First-principles data

We ran r2SCAN+rVV10 on a C atom (in C4H11N2Sb; bonded to 2 H and N) of the adsorbed product of the step O-Sb(NMe2)2* + H → O-Sb(NMe2)(NMeCH2)* + H2 (earlier: Sb(NMe2)3 binds at O-H and loses NMe2 as HNMe2) on (101)-oriented α-cristobalite SiO2 with a single-silanol surface concentration of 4.9 × 10¹⁴ cm⁻² (adsorbed at a surface density of 0.61 × 10¹⁴ per cm²) (remark: the product may have lower forms) and found that its d_C-H is 1.08 Å, its d_C-N is 1.36 Å and its Δz above the uppermost heavy atom of the adsorbate-free surface is 1.5 Å.